| Compound | Case | Theory | Remark | Atoms-in-molecules (AIM) charge on the As undergoing attack [e] | Atoms-in-molecules (AIM) net charge of the leaving selenium [e] | QTAIM charge of the molecule's N atom [e] | net atomic charge of the transferred H from Bader analysis [e] |
|---|---|---|---|---|---|---|---|
| amorphous As2Se3 | reaction As-Se + NH3 → As-NH2 + H-Se of one molecule with one As-Se bond, at one 2.42 Å bond picked as typical, with the attacked As bonded to 3 Se, and the leaving Se to 2 As at an angle of 100° to the bond, with the molecule beside it, before it reacts | r²SCAN+rVV10 | a learned potential made the glass | 0.51 | -0.34 | -1.22 | 0.44 |